Simulation summary

HfZr3Nb8 (R3m); r2SCAN; 5d-projected local density of states at the Fermi level per eV per hafnium atom: 1.86; 4d-projected local density of states at the Fermi level per eV per zirconium atom: 1.83; 4d-projected local density of states at the Fermi level per eV per niobium atom: 1.39
Ni2RhGe (Fmmm, orthorhombic); r2SCAN; elastic stiffness constant C44: 79.1 GPa; elastic stiffness constant C55: 107 GPa; elastic stiffness constant C66: 105 GPa
Rb4GeS4 (P4_2/nmc, tetragonal); r2SCAN+rVV10; NN Ge–S separation: 2.23 Å; NN Rb–S separation: 3.34 Å
W2RhPt (Cmmm, orthorhombic); r2SCAN; reflectivity at 450 nm: 61 %; reflectivity at 550 nm: 61 %; reflectivity at 633 nm: 61 %; reflectivity at 650 nm: 62 %
Mg14ZnCoO16 (P4/mmm, tetragonal); r2SCAN+U shifted to the HSE06 gap; n(E ⊥ c) at 589 nm: 1.74; refractive index along the c axis at 589 nm: 1.75
lead bismuth oxyiodide (I4mm, tetragonal); r2SCAN; valence-band hole effective mass within the ab plane: 1.1 m₀; hole mass parallel to the c-axis: 2.4 m₀
Pd8AgSn2 (Immm, orthorhombic); r2SCAN; mean imaginary part of the interband dielectric function from 800 to 2500 nm: 40
AgZnSb (C2/m); r2SCAN; abs. cross section per particle volume (small sphere in water, 400–700 nm): 8.2 μm²/μm³; abs. cross section per particle volume (small sphere in water, 700–1350 nm): 2.6 μm²/μm³
Mg6ZnIn12 (R-3, rhombohedral); r2SCAN; 3d-projected local density of states at the Fermi level per eV per zinc atom: 0.010; 5s-projected local density of states at the Fermi level per eV per indium atom: 0.13; 5p-projected local density of states at the Fermi level per eV per indium atom: 0.41
C4H4N2 (P21/c); r2SCAN+rVV10; elastic stiffness constant C11: 21.2 GPa; elastic stiffness constant C12: 6.0 GPa; elastic stiffness constant C13: 12.2 GPa; elastic stiffness constant C22: 18.2 GPa; elastic stiffness constant C23: 5.3 GPa; elastic stiffness constant C33: 26.1 GPa
ScMnGa2 (Cmcm, orthorhombic); r2SCAN; reflectivity at 450 nm: 48 %; reflectivity at 550 nm: 55 %; reflectivity at 633 nm: 57 %; reflectivity at 650 nm: 57 %
Rb2CrF6 (Fm-3m, cubic); r2SCAN+U; number of electrons in occupied 4p states per Rb atom: 6.0; occupied Rb 4p band center relative to the valence band maximum: -7.91 eV; number of electrons in occupied 3d states per Cr atom: 3.7; occupied Cr 3d band center relative to the valence band maximum: -3.25 eV; number of electrons in occupied 2p states per F atom: 5.6; occupied F 2p band center relative to the valence band maximum: -2.87 eV